DFT results

Q: What does PBEsol give for K₃Tl₂InO₆ (space group C2/m, No. 12)?
A: The lowest optical phonon at the zone centre (negative if imaginary) is 76.49 cm⁻¹.

Q: What does r2SCAN give for orthorhombic InVO₄ (+1.6% axial strain in the [100] direction)?
A: The lowest optical phonon at the zone centre (negative if imaginary) is 107.4 cm⁻¹, the mean electronic relative permittivity is 3.880 and the long-wavelength refractive index (mean over directions) is 1.970.

Task: estimate the MACE-MPA-0 (machine-learned potential) result for Ti₂NbSb (space group P4/mmm, No. 123).
Answer: lowest optical phonon at the zone centre (negative if imaginary) 110.6 cm⁻¹

Task: estimate the PBEsol result for ZnBe₄S₂Se₃ (space group Imm2, No. 44).
Answer: lowest optical phonon at the zone centre (negative if imaginary) 69.64 cm⁻¹, mean electronic relative permittivity 6.074 and long-wavelength refractive index (mean over directions) 2.465

Q: What does LDA give for NbBrCl (space group P3m1, No. 156) (remark: doubtful: the cells may be in different spin or electronic states, so their differences needn't come from the stated change)?
A: The lowest optical phonon at the zone centre (negative if imaginary) is 164.3 cm⁻¹.

Task: estimate the AM05 result for LiZnAsO₄ (space group I4̄, No. 82) (constrained to the LiZnPO₄ lattice).
Answer: lowest optical phonon at the zone centre (negative if imaginary) 152.2 cm⁻¹

Q: What does PBEsol give for GdGa₃O₆ (space group R3, No. 146)?
A: The lowest optical phonon at the zone centre (negative if imaginary) is 124.2 cm⁻¹.

Q: What does PBEsol give for Mg4Cd2TeSe5 (space group P1) (+2% uniaxial strain along [001], other dimensions held)?
A: The lowest optical phonon at the zone centre (negative if imaginary) is 41.21 cm⁻¹, the mean electronic relative permittivity is 5.722 and the long-wavelength refractive index (mean over directions) is 2.392.

Q: What does r2SCAN give for Ti₃Cu (space group Immm, No. 71)?
A: The lowest optical phonon at the zone centre (negative if imaginary) is 108.3 cm⁻¹.

Q: What does LDA give for RbBaSbCl6 (space group P312) (remark: doubtful: it relaxed to a cell whose proportions differ from the given one's by over 8%)?
A: The lowest optical phonon at the zone centre (negative if imaginary) is -37.83 cm⁻¹.

Task: estimate the GAM result for HfPdAgAl (space group F4̄3m, No. 216) (pressurized to 20 GPa).
Answer: lowest optical phonon at the zone centre (negative if imaginary) 151.5 cm⁻¹

Q: What does PBEsol give for ordered CsCd₀.₅Zn₀.₅P (space group P6̄m2, No. 187)?
A: The lowest optical phonon at the zone centre (negative if imaginary) is 42.69 cm⁻¹.

Task: estimate the HSE06 result for Rb₃Ag₂AuCl₆ (space group C2/m, No. 12).
Answer: lowest optical phonon at the zone centre (negative if imaginary) 21.65 cm⁻¹

Task: estimate the HSE06 result for ZrPdIn (space group P63/mmc).
Answer: lowest optical phonon at the zone centre (negative if imaginary) 58.29 cm⁻¹

Task: estimate the MACE-MPA-0 (machine-learned potential) result for InGa₂BSb₄ (space group Pm, No. 6) (biaxially strained by +3% in the (001) plane).
Answer: lowest optical phonon at the zone centre (negative if imaginary) 41.24 cm⁻¹

Q: What does r²SCAN+D3(BJ) give for Ti₂SnS₂Se₄ (space group P3m1, No. 156)?
A: The lowest optical phonon at the zone centre (negative if imaginary) is 21.13 cm⁻¹.

Task: estimate the r2SCAN result for ordered Cd₀.₂₅Mg₀.₇₅S₀.₂₅Te₀.₇₅ (space group R3m, No. 160).
Answer: lowest optical phonon at the zone centre (negative if imaginary) 51.04 cm⁻¹

Task: estimate the PBEsol result for SrCd₂Bi₂ (space group P3̄m1, No. 164).
Answer: lowest optical phonon at the zone centre (negative if imaginary) 32.61 cm⁻¹

Q: What does Stillinger-Weber (force field) give for ordered Cd₀.₇₅Hg₀.₂₅S₀.₂₅Te₀.₇₅ (space group P3m1, No. 156)?
A: The lowest optical phonon at the zone centre (negative if imaginary) is 33.89 cm⁻¹.

Task: estimate the PBEsol result for LiVOsPb (space group F-43m).
Answer: lowest optical phonon at the zone centre (negative if imaginary) 157.7 cm⁻¹

Task: estimate the MACE-MPA-0 (machine-learned potential) result for HgZn₈ (space group I4/mmm, No. 139).
Answer: lowest optical phonon at the zone centre (negative if imaginary) 24.03 cm⁻¹

Task: estimate the PET-MAD-S 1.6 (machine-learned potential) result for ordered Ba₀.₅Ca₀.₅AgAs (space group P3̄m1, No. 164) (biaxially strained by -2% in the (112̄0) plane).
Answer: lowest optical phonon at the zone centre (negative if imaginary) 56.18 cm⁻¹

Task: estimate the r2SCAN result for Zr₈Fe₃Ni (space group P422, No. 89).
Answer: lowest optical phonon at the zone centre (negative if imaginary) 79.77 cm⁻¹

Task: estimate the r2SCAN result for KRhSe₂ (space group R3m, No. 160) ((0001) plane strained biaxially by +3%, remaining dimensions unchanged).
Answer: lowest optical phonon at the zone centre (negative if imaginary) 90.60 cm⁻¹